First-principles data

Within r2SCAN+rVV10, C₁₂H₁₂ClNO₂S₃ in P1̄ is found to have an average partial charge on carbon by Bader partitioning of 0.08 e, an average partial charge on hydrogen by Bader partitioning of 0.12 e, an average partial charge on oxygen by Bader partitioning of -1.28 e, an average partial charge on nitrogen by Bader partitioning of -1.33 e, an average partial charge on sulfur by Bader partitioning of 0.59 e and an average partial charge on chlorine by Bader partitioning of -0.25 e.

Within DFT (r2SCAN), GaEuTeO₆ in P312 is found to have a Eu 5d PDOS per atom integrated over occupied states of 1.0, a centroid of the occupied Eu 5d PDOS (E_VBM = 0) of -2.87 eV, a Eu 4f PDOS per atom integrated over occupied states of 6.2, a centroid of the occupied Eu 4f PDOS (E_VBM = 0) of -0.93 eV, a Ga 4s PDOS per atom integrated over occupied states of 0.5 and a centroid of the occupied Ga 4s PDOS (E_VBM = 0) of -5.61 eV.